Simulation summary

InAl3As2Sb2 [P3m1, No. 156] by HSE06 => formation energy -0.34 eV per atom
Sn3GeSe4 [P2/c, No. 13] by PBEsol => formation energy -0.39 eV per atom
Sc3NiZn2 [P4/mmm, No. 123] by HSE06 (remark: doubtful: it includes the strain energy of another functional's geometry) => formation energy -0.43 eV per atom
Pb6Te3SeBr4 [P1] by PBEsol => formation energy -0.64 eV per atom
BaSrHf2O6 [Pm, No. 6] by r2SCAN => formation energy -3.49 eV per atom
Ta5VMo4 [P4/mmm, No. 123] by MACE-MPA-0 (machine-learned potential) => formation energy -0.15 eV per atom
Y6Sb5Se [C2/m] by HSE06 (remark: doubtful: it includes the strain energy of another functional's geometry) => formation energy -1.52 eV per atom
InGa2Te3 [Cm] by r2SCAN+D3(BJ) => formation energy -0.42 eV per atom
BaSrCu2Ge6 [Amm2] by HSE06 => formation energy -0.33 eV per atom
Hf2SnS6 [P-31m], sheet, 1 layer by TM (remark: doubtful: it includes the strain energy of another functional's geometry) => formation energy -1.22 eV per atom
InSbSe [Cm], sheet, 1 layer by rev-vdW-DF2 => formation energy -0.20 eV per atom
Ca3SbBr3 [Pm-3m] by r2SCAN => formation energy -2.02 eV per atom
RaGaAs [P3m1] by HSE06 => formation energy -0.70 eV per atom
Sc5CuSe6S2 [R3m, No. 160] by LDA (remark: doubtful: it includes the strain energy of another functional's geometry) => formation energy -1.63 eV per atom
Ti2V2SiC2 [C2/m] by r2SCAN => formation energy -0.55 eV per atom
CrMoAs2 [Pmc2_1, No. 26] by PBEsol => formation energy -0.23 eV per atom
NiCuAl [Cmcm, No. 63] by WC (remark: doubtful: it includes the strain energy of another functional's geometry) => formation energy -0.42 eV per atom
MgAlGaHfO6 [R3] by WC (remark: doubtful: it includes the strain energy of another functional's geometry) => formation energy -2.81 eV per atom
LaZn2GeN [Cmcm, No. 63] by AM05 => formation energy -0.58 eV per atom
MnCoFePt5Pd2Ni2 [Pm, No. 6] by MACE-MPA-0 (machine-learned potential) => formation energy -0.09 eV per atom
MgLa2P2 [P4/mbm, No. 127] by PBEsol => formation energy -1.20 eV per atom
La5YAg4 [P4/mmm, No. 123] by OFR2 (remark: doubtful: it includes the strain energy of another functional's geometry) => formation energy -0.18 eV per atom
BaAl2Ge2 [I4/mmm, No. 139] by r2SCAN (remark: doubtful: it includes the strain energy of another functional's geometry) => formation energy -0.44 eV per atom
V5Ga3 [I-4m2, No. 119] by r2SCAN => formation energy -0.23 eV per atom
PtGeS [Pca2_1, No. 29] by LDA (remark: doubtful: it includes the strain energy of another functional's geometry) => formation energy -0.74 eV per atom
Si5Ge3Sn2 [Cm, No. 8] by MACE-MPA-0 (machine-learned potential) => formation energy 0.06 eV per atom
CaIrGaAl [C2/m, No. 12] by vdW-DF-cx (remark: doubtful: it includes the strain energy of another functional's geometry) => formation energy -0.63 eV per atom
Ag2ZnAsSe4 [I-4, No. 82] by PET-MAD-S 1.6 (machine-learned potential) => formation energy -0.24 eV per atom
Na6TeSeH2 [Fm-3m, No. 225] by r2SCAN => formation energy -0.81 eV per atom
Ca2ScSbO6 [Fm-3m] by HSE06 => formation energy -2.71 eV per atom
Y3Al [Pm-3m, No. 221] by optPBE-vdW (remark: doubtful: it includes the strain energy of another functional's geometry) => formation energy -0.21 eV per atom
Ti4SnBiN2 [P-6m2, No. 187] by HSE06 (remark: doubtful: it includes the strain energy of another functional's geometry) => formation energy -1.02 eV per atom